Calculated properties

tetragonal ZrCdGa2 (space group #123) by HSE06 -> c13 60.54 GPa, c33 189.2 GPa, c44 47.90 GPa, polycrystalline Poisson's ratio ν (Hill average) 0.265, longitudinal sound speed in the polycrystalline material 4.731 km s⁻¹, speed of sound (shear waves, polycrystal) 2.675 km s⁻¹
tetragonal RbMg4Sb3 (space group #123) by vdW-DF2 -> c13 8.39 GPa, c33 32.06 GPa, c44 3.08 GPa, polycrystalline Poisson's ratio ν (Hill average) 0.311, longitudinal sound speed in the polycrystalline material 3.079 km s⁻¹, speed of sound (shear waves, polycrystal) 1.612 km s⁻¹